single Al adatom on monolayer h-BN under 3% of biaxial tension / r²SCAN+rVV10 / minimum adatom–N distance in the ground-state adsorption geometry: 2.40 angstrom / Δz from the clean surface's topmost atom, at the most stable binding site: 2.45 angstrom / net Bader charge at the lowest-energy adsorption site: 0.29 e / absolute Hirshfeld spin moment of the adatom at its most stable site: 0.57 μB